Computed values

## OSSi in No. 24
HSE06 hybrid DFT results
remark: doubtful: the cell and its end members may not have kept one structure
excess enthalpy over a mechanical mixture of I-42d SiS₂ and I-42d SiO₂: 106.8 meV per atom